* W(110), with half a layer of O in threefold hollows (2×1) versus amorphous SiO2 with 4.1 OH per nm², initial uptake of tricarbonyl(trimethylenemethane)ruthenium with no inhibitor, precursor at 10 Pa: transition-state theory on r2SCAN+rVV10 (no better than guessing on published processes) (remark: this method missed its lab check on sticking probabilities; first steps on ideal surfaces, not a film's selectivity; one patch of a glass that a learned potential made; the limits are for a further step that takes 1 s or no time; the reference surface relaxed to a lower form; the slab has a lower form; this approach missed its lab check on selectivity; uptake on O-covered W is rough) lower bound of log₁₀(r_A/r_B) with A = O-covered W and B = SiO2 at 150 °C 4.8, lower bound of log₁₀(r_A/r_B) with A = O-covered W and B = SiO2 at 250 °C 1.9, lower bound of log₁₀(r_A/r_B) with A = O-covered W and B = SiO2 at 350 °C 1.7, upper limit of the decimal logarithm of the uptake rate on W covered with O relative to that on SiO2 at 150 °C 7.6, upper limit of the decimal logarithm of the uptake rate on W covered with O relative to that on SiO2 at 250 °C 8.7, upper limit of the decimal logarithm of the uptake rate on W covered with O relative to that on SiO2 at 350 °C 10.1